When an O atom (bonded to 1 In, 2 Ga and 1 Zn at 1.84 to 2.35 Å) in a-InGaZnO4 at a low density of 4.75 g/cm³ (quenched structure 6, no defects) is calculated with HSE06 on r2SCAN geometries (remark: such values missed their lab check; a learned potential made the glass), the electric quadrupole coupling constant C_Q of the O-17 nucleus is -3.67 MHz.